According to DFT-r2SCAN, silver interstitial in amorphous As2Se3 (mean over cells' lowest sites) (remark: not checked against measurements; a learned potential made the glass; the guest binds to a flaw of the glass in some cells) has a transition level above valence band (+1/-1) of 0.70 eV.
At the HSE06-D3(BJ)//r²SCAN+rVV10 level, the reaction O-[C6H11]* + MoCl5 → O-MoCl4* + [C6H11]Cl at a full inhibitor layer of 3-hexyne (bound by hexyne + H* → C6H11*; 2.7 per nm²), less one molecule per cell, on a-TiO2 (4.1 OH/nm²) (1.46 nm² cell) (remark: not checked against measurements; an unconfirmed saddle; one patch of a glass that a learned potential made) shows a transition-state energy (relative to the separated reactants) of 0.04 eV and an activation barrier (from the adsorbed state) of 1.48 eV.
According to DFT-r2SCAN, the H_{i}-Mg_{Al} associate in θ-aluminium oxide in C2/m, No. 12 (in its lowest form at each charge) (remark: not checked against measurements) has a relaxation volume (charge 0) of 6.6 Å³, a slope of the formation energy with tensile biaxial strain in the (001) plane (charge 0) of -165 meV/% and a slope of the formation energy with tensile strain under uniaxial stress along [100] (charge 0) of -64 meV/%.
At the DFT-HSE06 level, Ru interstitial migration in rutile germanium oxide (path: the lowest for long-range travel along one line, charge +2) (remark: a rival form or path lies close; not checked against measurements) shows a migration volume (positive if pressure raises the barrier) of 4.9 Å³, a slope of the migration barrier with tensile biaxial strain in the (001) plane of 12 meV/%, a slope of the migration barrier with tensile strain under uniaxial stress along [100] (minimum over orientations) of -51 meV/% and a slope of the migration barrier with tensile strain under uniaxial stress along [100] (maximum over orientations) of 57 meV/%.
According to RPBE ΔSCF on r²SCAN+rVV10 geometries, a surface Mo atom (bonded to 10 Mo, and to Cl and Mo of the adsorbate; 0.1 Å above the adsorbate-free surface's top heavy atom; one of 2 alike) beside the adsorbed product of the step MoOCl4 → MoOCl3* + Cl* on pristine Mo(110) (coverage 0.89 per nm²) (remark: its lab check passed, but had no case like this; the product may have lower forms) has a core-level Mo 3d5/2 binding energy (from the Fermi level, calibrated to one measured line) of 227.77 eV and a core-level Mo 3d5/2 binding-energy shift (relative to the substrate's own line) of -0.12 eV.
According to ωB97M-V//ωB97X-D3(BJ), the breakup of the free WF2(NH2)⁻ ion into separated WF2 and NH2⁻ fragments (remark: not checked against measurements; a ground state's spin is unsure) has a dissociation energy at 0 K of 3.76 eV.
At the transition-state theory on HSE06-D3(BJ)//r²SCAN+rVV10 level, bis(2,4-dimethylpentadienyl)ruthenium adsorbed on amorphous SiO2 with 4.1 OH per nm² (1.45 nm² cell) (remark: not checked against measurements; one patch of a glass that a learned potential made; the slab has a lower form) shows a Arrhenius activation energy of molecular desorption (250 °C) of 1.24 eV, a log10 of the rate constant of molecular desorption in s⁻¹ (150 °C) of 3.2, a log10 of the rate constant of molecular desorption in s⁻¹ (250 °C) of 6.0, a log10 of the rate constant of molecular desorption in s⁻¹ (350 °C) of 7.9 and a log10 of the rate constant of molecular desorption in s⁻¹ (450 °C) of 9.3.
At the DFT-PBEsol level, Sc-doped anatase TiO2 with 2 Sc substituting for Ti and 1 oxygen vacancy per 12 formula units (lowest arrangement found, stress-free, space group P1) (remark: not checked against measurements) shows a lowest zone-center optical phonon (35-atom cell, no LO-TO splitting) of 81 cm-1 and a highest zone-center optical phonon (35-atom cell, no LO-TO splitting) of 885 cm-1.